Simulation summary

Formula	Case	Method	Remark	Transition-state energy relative to the initial state, excluding zero-point energy [eV]
near-surface F out-diffusion in Ru(0001)	the most weakly bound atom of an adsorbed layer of 5.2 F atoms/nm² (3 per cell), with the others left on the surface, from its most stable site 2.15 to 4.3 Å deep to that on the surface	r²SCAN+rVV10 on rescaled rev-vdW-DF2 geometries	not checked against measurements; metastable, as a structure with a displaced host atom lies lower; the saddle leads to a state with a displaced host atom; the saddle leads to a state with another adatom moved; not the effective barrier, as the route passes a lower minimum that would trap the atom	1.56
diffusion of subsurface P toward the Si-terminated TaSi$_2$(10$\bar{1}$2) surface	1.0 × 10¹⁴ P atoms/cm², migration from the most favorable site 2.15–4.3 Å deep to the most favorable one no deeper than 2.15 Å	BEEF-vdW on rescaled rev-vdW-DF2 geometries	not checked against measurements; metastable, as a structure with a displaced host atom lies over 1 eV lower; a lower route may have been missed; the saddle leads to a state with a displaced host atom; not the effective barrier, as the route passes a lower minimum that would trap the atom	0.22
S out-diffusion at the stepped Mo(321) surface	S at 1.8 atoms/nm², initial state the most stable site 2.15–4.3 Å beneath the surface, final state the most stable surface site	RPBE on rescaled rev-vdW-DF2 geometries	not checked against measurements; metastable, as a structure with a displaced host atom lies over 1 eV lower; the saddle leads to a state with a displaced host atom; not the effective barrier, as the route passes a lower minimum that would trap the atom	0.30
outward diffusion of O at the Si-terminated hexagonal MoSi2(10-11) surface	the most weakly bound atom of an adsorbed layer of 5.6 O atoms/nm² (4 per cell), with the others left on the surface, from its most stable site 2.15 to 4.3 Å deep to that up to 2.15 Å deep	BEEF-vdW on rescaled rev-vdW-DF2 geometries	not checked against measurements; not the effective barrier, as the route passes a lower minimum that would trap the atom	0.26
inward O transport at the C54-TiSi$_2$(131) surface terminated by both Si and Ti	axes a < b < c, 1.4 O atoms/nm², from its most stable site up to 2.15 Å deep to that 2.15 to 4.3 Å deep	BEEF-vdW on rescaled rev-vdW-DF2 geometries	not checked against measurements; run without spin, though it may be magnetic; a lower route may have been missed; not the effective barrier, as the route passes a lower minimum that would trap the atom	1.14
near-surface F out-diffusion in Rh(100)	θ_F = 10.4 nm⁻² (6 atoms/cell), least-bound atom, IS: lowest minimum at depth 2.15–4.3 Å, FS: lowest subsurface minimum at depth ≤ 2.15 Å, rest of the adlayer still adsorbed	BEEF-vdW on rescaled rev-vdW-DF2 geometries	not checked against measurements; the saddle leads to a state with a displaced host atom; the saddle leads to a state with another adatom moved; not the effective barrier, as the route passes a lower minimum that would trap the atom	0.38
near-surface O out-diffusion in Pt(111)	θ_O = 10.6 nm⁻² (5 atoms/cell), least-bound atom, IS: lowest minimum at depth 2.15–4.3 Å, FS: lowest subsurface minimum at depth ≤ 2.15 Å, rest of the adlayer still adsorbed	RPBE on rescaled rev-vdW-DF2 geometries	not checked against measurements; the layer reconstructs the surface, and other reconstructions may be lower; a whole plane shifted sideways, so it may depend on the slab's size; metastable, as a structure with a displaced host atom lies lower; the saddle leads to a state with a displaced host atom; not the effective barrier, as the route passes a lower minimum that would trap the atom	0.18
inward diffusion of P at the Si-terminated PtSi(011) surface	axes b < a < c, 1.3 P atoms/nm², from its most stable site up to 2.37 Å deep to that 2.37 to 4.73 Å deep	r²SCAN+rVV10 on rescaled rev-vdW-DF2 geometries	not checked against measurements; metastable, as a structure with a displaced host atom lies over 1 eV lower; the saddle leads to a state with a displaced host atom; not the effective barrier, as the route passes a lower minimum that would trap the atom	2.01
outward migration of fluorine at the Co/Si-terminated (100) surface of CoSi	1.3 × 10¹⁴ F atoms/cm², migration from the most favorable site 2.15–4.3 Å deep to the most favorable one no deeper than 2.15 Å	r²SCAN+rVV10 on rescaled rev-vdW-DF2 geometries	not checked against measurements; the slab may have a lower magnetic state; the saddle leads to a state with a displaced host atom; not the effective barrier, as the route passes a lower minimum that would trap the atom	0.04
inward diffusion of H at the Al-terminated Al3Ta(110) surface	1.4 H atoms/nm², from its most stable site up to 2.15 Å deep to that 2.15 to 5 Å deep	rev-vdW-DF2	not checked against measurements; a lower minimum on the outer side makes the barrier from there higher; not the effective barrier, as the route passes a lower minimum that would trap the atom	0.35
outward diffusion of O at the Si-terminated IrSi(011) surface	axes b < a < c, the most weakly bound atom of an adsorbed layer of 5.1 O atoms/nm² (4 per cell), with the others left on the surface, from its most stable site 2.15 to 4.3 Å deep to that up to 2.15 Å deep	rev-vdW-DF2	not checked against measurements; the layer reconstructs the surface, and other reconstructions may be lower; a whole plane shifted sideways, so it may depend on the slab's size; metastable, as a structure with another adatom moved lies lower; the saddle leads to a state with a displaced host atom; the saddle leads to a state with another adatom moved; not the effective barrier, as the route passes a lower minimum that would trap the atom	0.66